Calculated properties

GGA-PBEsol run on tetragonal Al₂AsSb [P4̄m2] finished: shear sound speed (polycrystalline) = 2.879 km/s, elastic-constant Debye temperature TD = 322.0 K
optB86b-vdW run on rhombohedral Au₅Pd [R32] finished: DOS near EF (about ±0.2 eV) = 0.316 states/eV per atom
GGA-PBEsol run on B2 AuZn, +0.8% biaxial strain in the (001) plane finished: product of resistivity and electron mean free path in the ab plane = 8.163 10⁻¹⁶ Ω m², c-axis resistivity–mean free path product = 8.122 10⁻¹⁶ Ω m², direction-averaged in-plane stress σip (positive for tension) = -0.139 GPa
MEAM (force field) run on B2 PdCu [Pm-3m], +2.4% biaxial strain in the (001) plane, other dimensions held finished: lowest Γ-point phonon frequency excluding acoustic modes (imaginary reported as negative) = 150.9 1/cm
GGA-PBE run on cubic CaPb₃Se₄ [Pm3̄m] finished: atomic volume = 29.2 Å3/atom
GGA-PBE run on cubic ZnO [F4̄3m] finished: computed Eg (direct) = 0.717 eV; vs experiment: band gap = 3.27 eV (zinc blende)
r²SCAN run on hcp Zn finished: phonon-limited basal-plane resistivity at 300 K = 5.534 μΩ-cm, phonon-limited electrical resistivity ρc at 300 K = 5.426 μΩ-cm, EPC constant λ = 0.379, electron mean free path at 300 K = 18.70 nm; vs experiment: resistivity = 5.89 μΩ cm (single crystal, in the basal plane, 293 K), resistivity = 5.83 μΩ cm (single crystal, along c, 273 K), electron–phonon coupling constant = 0.38 (hcp)
GGA-PBEsol run on hexagonal TiP [P6₃/mmc] finished: heat of formation = -1.22 eV atom⁻¹; vs experiment: TiP (hexagonal, P63/mmc): formation enthalpy = -283 kJ/mol, or -1.47 eV/atom (298 K)
GGA-PBE run on scheelite-type SrMoO₄ [I4₁/a] finished: me* = 2.25 m₀
GGA-PBEsol run on rock-salt BaS [Fm-3m], +1% biaxial strain in the (001) plane finished: K0 = 43 GPa; vs experiment: unstrained BaS (Fm-3m): bulk modulus = 55.1 GPa (diamond-anvil powder XRD)
GW (G0W0@PBEsol) run on MgO finished: computed Eg = 7.24 eV; vs experiment: band gap = 8.0 eV (probably optical gap)
GGA-PBEsol run on tetragonal RbO₂ [I4/mmm] finished: C13 = 4.91 GPa, C33 = 81.54 GPa, C44 = 1.13 GPa, ħω_p (directional average) = 2.121 eV, free-carrier plasma energy in the ab plane = 1.550 eV, unscreened plasma frequency along c = 2.948 eV